| Compound | Case | Functional | Remark | E_des of the etch product [eV] |
|---|---|---|---|---|
| fluorinated monoclinic HfO2(-111), with 18.3 F per nm² | reaction Hf(hfac)2* + 2 F* → Hf vacancy + HfF2(hfac)2(g) at a top Hf atom (originally bonded to already come out onto the surface, 6.3 Å from its site, and has 6 F), in a rebuilt form of the surface, 1.31 nm² cell | HSE06-D3(BJ)//r²SCAN+rVV10 | not checked against measurements; crowded by its periodic images; the surface has many rebuilt forms, and lower ones may exist; the surface is metastable, as it has a lower form | 3.46 |